First-principles data

formula, symmetry, theory, result
BaBi₂Mg₂, "Fddd, No. 70", r2SCAN+rVV10, 5p orbital population per Ba atom (occupied states) 6.0; DOS-weighted average of E − E_VBM over occupied Ba 5p states -14.13 eV; 6s orbital population per Bi atom (occupied states) 1.8; DOS-weighted average of E − E_VBM over occupied Bi 6s states -10.46 eV; 6p orbital population per Bi atom (occupied states) 4.9; DOS-weighted average of E − E_VBM over occupied Bi 6p states -1.86 eV
yttrium oxide carbodiimide, "P3̄m1, No. 164", r2SCAN, 2p orbital population per N atom (occupied states) 4.0; DOS-weighted average of E − E_VBM over occupied N 2p states -2.90 eV
AuNi₃Zr₈, "C222, No. 21", r2SCAN, 4d orbital population per Zr atom (occupied states) 3.1; band center ε_4d − E_F of occupied Zr states -1.50 eV; 3d orbital population per Ni atom (occupied states) 8.8; band center ε_3d − E_F of occupied Ni states -2.30 eV; 5d orbital population per Au atom (occupied states) 9.4; band center ε_5d − E_F of occupied Au states -5.96 eV
AlBa₂Ga₄Ge₃, "P4̄m2, No. 115", r2SCAN, 3p orbital population per Al atom (occupied states) 2.1; band center ε_3p − E_F of occupied Al states -3.53 eV; 4s orbital population per Ge atom (occupied states) 1.4; band center ε_4s − E_F of occupied Ge states -8.71 eV; 4p orbital population per Ge atom (occupied states) 2.9; band center ε_4p − E_F of occupied Ge states -3.49 eV
CrAl3, C2/m, r2SCAN, 3d orbital population per Cr atom (occupied states) 5.3; band center ε_3d − E_F of occupied Cr states -1.81 eV; 3p orbital population per Al atom (occupied states) 2.2; band center ε_3p − E_F of occupied Al states -4.07 eV
Ag₃Ba₃In₈, "Immm, No. 71", r2SCAN, 5p orbital population per In atom (occupied states) 2.4; band center ε_5p − E_F of occupied In states -2.45 eV
HfLa₂O₅, "Cmcm, No. 63", r2SCAN, 5d orbital population per La atom (occupied states) 1.2; DOS-weighted average of E − E_VBM over occupied La 5d states -2.01 eV; 4f orbital population per La atom (occupied states) 0.2; DOS-weighted average of E − E_VBM over occupied La 4f states -1.19 eV; 5d orbital population per Hf atom (occupied states) 1.7; DOS-weighted average of E − E_VBM over occupied Hf 5d states -2.35 eV
WNi2, Immm, r2SCAN, 5d orbital population per W atom (occupied states) 5.1; band center ε_5d − E_F of occupied W states -3.43 eV; 3d orbital population per Ni atom (occupied states) 8.8; band center ε_3d − E_F of occupied Ni states -2.40 eV
CuInLa₂S₅, "Pnma, No. 62", r2SCAN, 5d orbital population per La atom (occupied states) 1.8; 4f orbital population per La atom (occupied states) 0.2; DOS-weighted average of E − E_VBM over occupied La 4f states -2.08 eV; 3d orbital population per Cu atom (occupied states) 9.7; DOS-weighted average of E − E_VBM over occupied Cu 3d states -1.90 eV; 5s orbital population per In atom (occupied states) 0.9
Al₃Ir₂NiTi₃, "P6̄2m, No. 189", r2SCAN, 3d orbital population per Ti atom (occupied states) 2.8; band center ε_3d − E_F of occupied Ti states -2.31 eV; 3d orbital population per Ni atom (occupied states) 8.9; band center ε_3d − E_F of occupied Ni states -2.40 eV; 5d orbital population per Ir atom (occupied states) 8.0; band center ε_5d − E_F of occupied Ir states -3.49 eV
Nb₂Pd₉V, "P4/mmm, No. 123", r2SCAN, 4d orbital population per Nb atom (occupied states) 4.0; band center ε_4d − E_F of occupied Nb states -3.58 eV; 3d orbital population per V atom (occupied states) 3.6; band center ε_3d − E_F of occupied V states -1.76 eV; 4d orbital population per Pd atom (occupied states) 9.2; band center ε_4d − E_F of occupied Pd states -3.75 eV
Cu₂O₄Zn, "R3m, No. 160", r2SCAN, 3d orbital population per Cu atom (occupied states) 9.0; band center ε_3d − E_F of occupied Cu states -3.32 eV; 3d orbital population per Zn atom (occupied states) 9.9; band center ε_3d − E_F of occupied Zn states -4.85 eV; 2p orbital population per O atom (occupied states) 5.1; band center ε_2p − E_F of occupied O states -3.37 eV
CFeGaY₂, "P4/mmm, No. 123", r2SCAN, 4p orbital population per Ga atom (occupied states) 2.4; band center ε_4p − E_F of occupied Ga states -1.71 eV; 2p orbital population per C atom (occupied states) 3.5; band center ε_2p − E_F of occupied C states -3.03 eV
AmMoO5, P21/c, r2SCAN, 2p orbital population per O atom (occupied states) 4.7; DOS-weighted average of E − E_VBM over occupied O 2p states -3.01 eV
BaGa₂InSn, "Imm2, No. 44", r2SCAN, 5p orbital population per Sn atom (occupied states) 2.9; band center ε_5p − E_F of occupied Sn states -3.08 eV
HfZn₁₆, "Cmcm, No. 63", r2SCAN, 5d orbital population per Hf atom (occupied states) 4.4; band center ε_5d − E_F of occupied Hf states -2.23 eV; 3d orbital population per Zn atom (occupied states) 10; band center ε_3d − E_F of occupied Zn states -7.83 eV
CaHfIr₂Nb, "I4̄m2, No. 119", r2SCAN, 5d orbital population per Hf atom (occupied states) 3.1; band center ε_5d − E_F of occupied Hf states -2.61 eV; 4d orbital population per Nb atom (occupied states) 4.3; band center ε_4d − E_F of occupied Nb states -2.46 eV; 5d orbital population per Ir atom (occupied states) 8.0; band center ε_5d − E_F of occupied Ir states -3.27 eV
Mg5Al(OH)13·4H2O, P1, r2SCAN+rVV10, 3p orbital population per Al atom (occupied states) 0.7; DOS-weighted average of E − E_VBM over occupied Al 3p states -4.87 eV; 2p orbital population per O atom (occupied states) 5.2; DOS-weighted average of E − E_VBM over occupied O 2p states -3.05 eV; 1s orbital population per H atom (occupied states) 0.3; DOS-weighted average of E − E_VBM over occupied H 1s states -6.33 eV
Cu₃(PO₄)₂·H₂O, "C2/c, No. 15", r2SCAN+U, 2p orbital population per O atom (occupied states) 5.1; DOS-weighted average of E − E_VBM over occupied O 2p states -3.32 eV
PaRb₂Se₆Y₂, "C2/m, No. 12", r2SCAN+rVV10, 4p orbital population per Rb atom (occupied states) 6.0; DOS-weighted average of E − E_VBM over occupied Rb 4p states -11.94 eV; 4d orbital population per Y atom (occupied states) 1.7; 6d orbital population per Pa atom (occupied states) 2.4; 5f orbital population per Pa atom (occupied states) 1.8; DOS-weighted average of E − E_VBM over occupied Pa 5f states -1.06 eV
Br₆MoRbTl₂, "P2₁/c, No. 14", r2SCAN+U+rVV10, 4p orbital population per Rb atom (occupied states) 6.0; DOS-weighted average of E − E_VBM over occupied Rb 4p states -9.96 eV; 6s orbital population per Tl atom (occupied states) 1.9; DOS-weighted average of E − E_VBM over occupied Tl 6s states -3.66 eV; 6p orbital population per Tl atom (occupied states) 0.8; 4d orbital population per Mo atom (occupied states) 4.6
Ag₂In₂LaMg₂, "R3̄m, No. 166", r2SCAN, 5d orbital population per La atom (occupied states) 2.1; band center ε_5d − E_F of occupied La states -1.69 eV; 4f orbital population per La atom (occupied states) 0.1; band center ε_4f − E_F of occupied La states -0.98 eV; 4d orbital population per Ag atom (occupied states) 9.8; band center ε_4d − E_F of occupied Ag states -5.10 eV
Ir₆VW₅, "Immm, No. 71", r2SCAN, 3d orbital population per V atom (occupied states) 3.9; band center ε_3d − E_F of occupied V states -2.02 eV; 5d orbital population per W atom (occupied states) 4.9; band center ε_5d − E_F of occupied W states -3.26 eV; 5d orbital population per Ir atom (occupied states) 7.8; band center ε_5d − E_F of occupied Ir states -3.67 eV
B₂Mn₅Ti₂V, "P4/mbm, No. 127", r2SCAN, 3d orbital population per Ti atom (occupied states) 2.9; band center ε_3d − E_F of occupied Ti states -1.99 eV; 3d orbital population per V atom (occupied states) 4.0; band center ε_3d − E_F of occupied V states -2.11 eV; 3d orbital population per Mn atom (occupied states) 5.8; band center ε_3d − E_F of occupied Mn states -2.39 eV
Hf₄In₃N₃Ti₂, "C2/c, No. 15", r2SCAN, 5p orbital population per In atom (occupied states) 2.2; band center ε_5p − E_F of occupied In states -3.25 eV; 2p orbital population per N atom (occupied states) 4.0; band center ε_2p − E_F of occupied N states -5.85 eV
BiO₆SnSr₂, "P2₁/c, No. 14", r2SCAN, 5p orbital population per Sn atom (occupied states) 0.9; band center ε_5p − E_F of occupied Sn states -4.92 eV; 2p orbital population per O atom (occupied states) 5.1; band center ε_2p − E_F of occupied O states -3.22 eV
CaO₆Se₂Tl₂, "C2/m, No. 12", r2SCAN+rVV10, 2p orbital population per O atom (occupied states) 4.9; DOS-weighted average of E − E_VBM over occupied O 2p states -2.65 eV
potassium pentafluorobismuthate(III), "Pnma, No. 62", r2SCAN, 3p orbital population per K atom (occupied states) 6.0; DOS-weighted average of E − E_VBM over occupied K 3p states -10.76 eV; 6s orbital population per Bi atom (occupied states) 1.8; DOS-weighted average of E − E_VBM over occupied Bi 6s states -7.12 eV; 6p orbital population per Bi atom (occupied states) 1.0; DOS-weighted average of E − E_VBM over occupied Bi 6p states -3.73 eV
Br₈Ca₃Cd, "R3̄m, No. 166", r2SCAN+rVV10, 4d orbital population per Cd atom (occupied states) 10; DOS-weighted average of E − E_VBM over occupied Cd 4d states -6.95 eV; 4p orbital population per Br atom (occupied states) 5.7; DOS-weighted average of E − E_VBM over occupied Br 4p states -1.31 eV
AcScMoO6, P312, r2SCAN, 4d orbital population per Mo atom (occupied states) 3.3; DOS-weighted average of E − E_VBM over occupied Mo 4d states -4.10 eV; 2p orbital population per O atom (occupied states) 4.8; DOS-weighted average of E − E_VBM over occupied O 2p states -1.91 eV
GeRh₆Ti, "P4/mmm, No. 123", r2SCAN, 3d orbital population per Ti atom (occupied states) 2.7; band center ε_3d − E_F of occupied Ti states -2.41 eV; 4d orbital population per Rh atom (occupied states) 8.2; band center ε_4d − E_F of occupied Rh states -2.81 eV; 4s orbital population per Ge atom (occupied states) 1.5; band center ε_4s − E_F of occupied Ge states -9.11 eV
CSiTa₃, "Cmcm, No. 63", r2SCAN, 5d orbital population per Ta atom (occupied states) 4.0; band center ε_5d − E_F of occupied Ta states -3.39 eV; 3p orbital population per Si atom (occupied states) 2.9; band center ε_3p − E_F of occupied Si states -4.27 eV; 2p orbital population per C atom (occupied states) 3.3; band center ε_2p − E_F of occupied C states -4.94 eV